First-principles data

- Mo-doped (21-31) twin boundary in hcp Ru, dopant on Ru site, 3.21 dopant atoms/nm²: LAK + Landauer transport (remark: the same calculation in r2SCAN missed its lab check on pure metals' clean boundaries; may not be converged) specific resistance added to the clean boundary's 0.070 fΩ m², specific resistance 0.849 fΩ m², mean electron reflection probability 56.3 %, Landauer conductance per area 0.6633 ×10¹⁵ S/m²
- an N dangling bond (backed by three Ga) near the interface of HfO2 on GaN(0001), 1.2 Å into the GaN from interface 2, the N face, (000-1), of GaN against HfO2: r²SCAN (remark: one site in one model; the same calculation in HSE06 failed its lab check on Si and SiC) transition level above valence band of GaN (0/-1) 0.21 eV
- BF adsorbed on Rh(211): optB88-vdW//rev-vdW-DF2 (remark: the same calculation in rev-vdW-DF2 missed its lab check) formation energy (against BH3(g), HF(g) and H2(g)) -3.25 eV
- O vacancy occupied by a single H atom in amorphous In-Ga-Zn-O (In:Ga:Zn = 1:3:2), Ga–H configuration (1.62 Å), 2.58 Å between H and the closest O, charge state q = 0: r²SCAN (remark: a learned potential made the glass) Bader charge of H -0.46 e
- cobalt disilicide (CoSi2), densely packed, square-faceted A step on the (111) facet, fluorite-type, no reconstruction, one-trilayer-high step from the (113) vicinal surface, 5.4 Å wide terraces with full Si-Co-Si termination, edge termination ranked third in stability by PBEsol at the midpoint of the chemical potential range, minimum coordination number 4 (on Co), Si-deficient by 1 atom per period with respect to the crystal and its terraces, at the Si site with coordination number 6 within 2.76 Å: PBEsol outward displacement from the bulk site (normal to the vicinal surface) -0.17 Å, mean change in its bond lengths from the bulk -3.3 %
- ferroelectric orthorhombic phase of ZrO2 with 12.5% Ge on cation sites, the dopants in a cluster of adjacent sites, variable-cell relaxation to zero stress, Zr28Ge4O64 supercell: r²SCAN (remark: not checked against measurements) mean optical permittivity 4.93
- anatase TiO2 [I41/amd], C on O's site, in the growth that favours it most, with chemical potentials relative to the elements of 0 eV for C and -3.96 eV for O: r²SCAN with HSE06 band edges (remark: not checked against measurements) formation energy with Fermi level at valence band top (charge +4) -9.03 eV, formation energy with Fermi level at valence band top (charge +3) -5.74 eV, formation energy with Fermi level at valence band top (charge +2) -2.40 eV, formation energy with Fermi level at valence band top (charge +1) 0.57 eV, formation energy with Fermi level at valence band top (charge 0) 3.59 eV, formation energy with Fermi level at valence band top (charge -1) 6.56 eV
- gas-phase dissociation SnH3(vinyl) → SnH2(vinyl) + H: ωB97M-V//ωB97X-D3(BJ) (remark: not checked against measurements) bond dissociation energy at 0 K 3.19 eV
- single Au adatom on clean tetragonal W2N(001) (β-Mo2N structure): transition-state theory on rev-vdW-DF2 (remark: the same calculation in r2SCAN+rVV10 missed its lab check on barriers; the surface is metastable, as it has a lower form) rate per path of hopping in the second easiest direction (25 °C) 0.0073 s⁻¹, rate per path of hopping in the second easiest direction (100 °C) 6.2 s⁻¹, rate per path of hopping in the second easiest direction (250 °C) 13000 s⁻¹, rate per path of hopping in the second easiest direction (400 °C) 950000 s⁻¹
- zirconium tin carbide Zr5Sn3C [P63/mcm, No. 193], r²SCAN geometry: r²SCAN product ρλ of resistivity and mean free path (constant mean free path, along a) 31.8 ×10⁻¹⁶ Ω m², product ρλ of resistivity and mean free path (constant mean free path, along c) 13.2 ×10⁻¹⁶ Ω m², product ρλ of resistivity and mean free path (constant mean free path, from the conductivity's mean over directions) 21.7 ×10⁻¹⁶ Ω m²
- gadolinium-doped Hf0.5Zr0.5O2, monoclinic P21/c polymorph, 6.25% cation-site substitution, 1.56% of O sites vacant as compensation, in-plane cell vectors of the polar phase's (001) plane scaled by +3% biaxial strain, own orientation of lowest energy, one special quasi-random Hf15Zr15Gd2O63 cell: r²SCAN (remark: not checked against measurements) shortest edge of the pseudocubic cell 5.142 Å, middle edge of the pseudocubic cell 5.222 Å, longest edge of the pseudocubic cell 5.443 Å
- a-Si:H with 10 at.% H (H12Si108 model), one Ar atom, site of lowest insertion energy in one supercell, nearest atom of the unperturbed glass 2.83 Å from its center, tightest contact Ar–Si 2.98 Å: r²SCAN on r²SCAN+rVV10 geometries (remark: not checked against measurements; a learned potential made the glass) solution energy (from the free gas, negative if bound) 0.81 eV
- fluorinated bixbyite In2O3(111), F areal density 10.1 × 10¹⁴ cm⁻², etch step *InF4 + *O + HF(g) + HF(g) → *InF4-F + *O-H + HF(g) (HF splitting its H-F bond over InF4 and O, with a second HF as the proton's relay), simulation cell with a 1.78 nm² cross-section parallel to the surface: rev-vdW-DF2//r²SCAN+rVV10 (remark: not checked against measurements; the surface has many forms, and lower ones may exist) reaction energy (from the separated reactants to the separated products) -0.71 eV, reaction energy (from the separated reactants to the adsorbed products, before desorption) -1.47 eV, desorption energy of the gaseous product 0.77 eV
- low-density a-InGaZnO4 model with ρ = 5.24 g·cm⁻³, O atom (bonded to 1 In, 1 Ga and 1 Zn; 3.38 Å from the defect) at interstitial H (charge -1; as H on metal; nearest metals In at 1.9 Å, In at 2.1 Å, Ga at 3.1 Å, Zn at 3.3 Å and Zn at 3.5 Å): HSE06 on r²SCAN geometries (remark: such values missed their lab check; a learned potential made the glass; usually not the lowest form at this charge) quadrupole coupling C_Q of ¹⁷O 5.59 MHz
- dissociative electron attachment to gas-phase RuBr(CO)4 yielding Br⁻ and Ru(CO)4: ωB97M-V//ωB97X-D3(BJ) (remark: not checked against measurements) thermochemical threshold energy at 0 K -0.81 eV
- Al-doped tetragonal (P42/nmc) Hf0.5Zr0.5O2 with Al on 6.25% of cation sites and compensating vacancies on 1.56% of O sites, in-plane cell vectors of the polar phase's (001) plane scaled by +1% biaxial strain, own orientation of lowest energy, one special quasi-random Hf15Zr15Al2O63 cell: LDA (remark: not checked against measurements; the tetragonal cell is distorted, and is tetragonal only on average) shortest edge of the pseudocubic cell 5.002 Å, middle edge of the pseudocubic cell 5.027 Å, longest edge of the pseudocubic cell 5.230 Å
- a single Al adatom at a close-packed step of Al(100): transition-state theory on PBEsol with r²SCAN+rVV10's prefactor (remark: the same calculation in r2SCAN+rVV10 missed its lab check on barriers; the prefactor is assumed, and may be tenfold off) rate per path of descending the step by exchange (25 °C) 2.9e+07 s⁻¹, rate per path of descending the step by exchange (100 °C) 3.6e+08 s⁻¹, rate per path of descending the step by exchange (250 °C) 6.4e+09 s⁻¹, rate per path of descending the step by exchange (400 °C) 3.2e+10 s⁻¹
- Langmuir–Hinshelwood step HBr* + O* → OH* + Br* on Si-terminated tetragonal MoSi2(112): harmonic transition-state theory on optB88-vdW//rev-vdW-DF2 (remark: the same calculation in rev-vdW-DF2 missed its lab check on barriers; the surface itself rearranges) log10 of the forward rate constant in s⁻¹ (200 °C, per site at unit coverages) 12.2, log10 of the forward rate constant in s⁻¹ (300 °C, per site at unit coverages) 12.0, log10 of the forward rate constant in s⁻¹ (400 °C, per site at unit coverages) 12.0, log10 of the backward rate constant in s⁻¹ (300 °C, per site at unit coverages) -1.5
- the gas-phase reaction Ru(chd)(CO)2 + Si(OH)(NH2)3 → RuH(OSi(NH2)3)(chd)(CO)2, second reactant: a molecular model of a silanol on nitride; surface modeled: silicon nitride; chd: 1,3-cyclohexadiene: transition-state theory with Eckart tunneling on ωB97M-V//ωB97X-D3(BJ) (remark: not checked against measurements; part of the path wasn't followed, so the barrier may be higher) log10 of the reaction probability per collision (100 °C, high-pressure limit) -17.3, log10 of the reaction probability per collision (200 °C, high-pressure limit) -15.2, log10 of the reaction probability per collision (300 °C, high-pressure limit) -13.8, log10 of the reaction probability per collision (400 °C, high-pressure limit) -12.8
- electron-impact ion-pair formation from gas-phase TiI4 giving TiI3⁺ and I⁻: r²SCAN-D4//ωB97X-D3(BJ) (remark: not checked against measurements) thermochemical threshold energy at 0 K 7.70 eV
- Mg3Pt2Al intermetallic [Fd-3m, No. 227], r²SCAN geometry: r²SCAN + SOC mean Fermi velocity 5.74 ×10⁵ m/s
- aqueous cleavage of the Ge-O bond of Ge(GeH3)3-OGeH3 (a cluster model of germanium's native oxide) by OH⁻, associative attack at 1 molar etchant, with 3 more water molecules included explicitly: ωB97M-V/SMD//B3LYP-D4 (remark: this method missed its lab check) Gibbs energy of the reactant complex relative to the separated reactants (25 °C) 27.8 kJ/mol, Gibbs energy of the first transition state relative to the separated reactants (Ge-O forms and H transfer, 25 °C) 34.4 kJ/mol, Gibbs energy of the intermediate relative to the separated reactants (adduct, 25 °C) 31.7 kJ/mol, Gibbs energy of the product complex relative to the separated reactants (25 °C) 19.4 kJ/mol
- α-cristobalite SiO2(101) with 4.9 single silanols per nm², ordered monolayer of the silanetriol C11H24O3Si (O-H* + R-Si(OH)3 → O-Si(OH)2R* + H2O, R = undec-10-enyl): BEEF-vdW on rev-vdW-DF2 geometries (remark: this kind of calculation missed its lab check; the silanes aren't cross-linked) packing density with the lowest energy per molecule (out of 2.45 and 4.9) 2.45 molecules/nm²
- PF dissociation step (PF* → F* + P*) on IrSi(011) with Si termination in the b < a < c setting: harmonic transition-state theory on r²SCAN+rVV10//rev-vdW-DF2 (remark: the same calculation in rev-vdW-DF2 missed its lab check on barriers) log10 of the forward rate constant in s⁻¹ (200 °C) 10.0, log10 of the forward rate constant in s⁻¹ (300 °C) 10.5, log10 of the forward rate constant in s⁻¹ (400 °C) 10.8, log10 of the backward rate constant in s⁻¹ (300 °C, per site at unit coverages) 0.1
- the Σ3 (771)/(113)[1-10] asymmetric tilt grain boundary in rock-salt MgO: PBEsol (remark: not checked against measurements) grain boundary energy 1.796 J/m²
- gaseous SnMe(NMe2)3, name: tris(dimethylamido)(methyl)tin: ωB97M-V without VV10//ωB97X-D3(BJ) dipole moment 1.08 D
- H-covered AlN(0001)-2×2 with N adatoms, neutral In atom on Al's site, calculated in a cell of 1.00 square nanometers: r²SCAN+rVV10 (remark: its k-points omit Γ, so the gap may be too wide) theoretical gap of the thin slab with its surface states (with In in the top atomic layer (a covered site)) 4.19 eV, theoretical gap of the thin slab with its surface states (with In in the top atomic layer (a site that bears an adatom)) 3.49 eV
- the aqueous reaction NH2OH + Si(NH2)4 → NH3 + Si(NH2)3(ONH2), undissociated molecules at 1 mol/L in pure water, no explicit solvent: DLPNO-CCSD(T)/CBS//B3LYP-D4 plus ωB97M-V/SMD solvation (remark: checked against only a few measurements) Gibbs energy of reaction at 25 °C -38.3 kJ/mol
- isolated neutral N–V atom pair, lowest-lying state found, measured from the free-atom dissociation limit: scalar-relativistic PBE0 (remark: not checked against measurements) interaction energy (0.35 Å apart) 980.9 eV, interaction energy (0.4 Å apart) 709.5 eV, interaction energy (0.45 Å apart) 524.1 eV, interaction energy (0.5 Å apart) 386.5 eV, interaction energy (0.6 Å apart) 207.5 eV, interaction energy (0.7 Å apart) 110.0 eV
- aluminum nitride (AlN) [P63mc, No. 186], (01-12)-oriented surface, wurtzite, 18.3 Å thick slab, stepped cleavage in a 6.21 × 7.96 Å surface cell with a 67° cell angle, N atom 1.57 Å beneath the topmost atom of one of the two surfaces: r²SCAN (remark: may depend on the slab's thickness) Bader charge -2.35 e, shortest N-Al distance 1.765 Å
- tungsten (W) [Im-3m, No. 229], V replacing W at the coherent twin interface with (112) twin plane: PBEsol on r²SCAN geometries (remark: not checked against measurements) segregation energy (on the site nearest the fault plane, negative if bound) 0.174 eV, segregation energy (on the lowest site near the fault, negative if bound) 0.098 eV
- perovskite SrTiO3 with 1 Hf for Ti in 4 formula units, (111) film at 0% biaxial strain, space group P1, pseudocubic axes a ≤ b ≤ c: PBEsol (remark: the same calculation in PBEsol on the r2SCAN+rVV10 structure missed its lab check; for one orientation of the dopants) optical permittivity along a 5.55, optical permittivity along b 5.56, optical permittivity along c 5.44